DFT results

With GGA-PBEsol, we obtain for O hopping along the Cu/TiN coincidence interface (Cu(111) ∥ TiN(111), Ti-terminated) (4:3 coincidence cell, rotation angle 30°, TiN strained by -2.4% and -2.4%) (remark: the same calculation in r2SCAN missed its lab check; an idealized interface) a barrier to interstitial diffusion of O along [-101] of 0.75 eV and a barrier to interstitial diffusion of O along [1-21] of 0.75 eV. Calculations on O transport along the Σ11 (113)/[1-10] symmetric tilt grain boundary in face-centred cubic Rh with r²SCAN (remark: this method missed its lab check) yield a barrier to interstitial diffusion of O along [1-10] of 0.75 eV and a barrier to interstitial diffusion of O along [33-2] of 1.48 eV.